Calculated properties

(12-1)-oriented As2Ge3Sr16Te7 surface in P1, No. 1 by r2SCAN+rVV10 (remark: may be polar) → surface energy σ 0.70 J/m2